DFT results

We ran HSE06 hybrid DFT on Ba2TaO4 (space group #139) and found that its calculated band gap is 0.00 eV.
When CoMn (space group #123) (at the lattice parameters of IrMn) is calculated with r2SCAN+SOC, the magnetic moment is 0.73 μB/atom.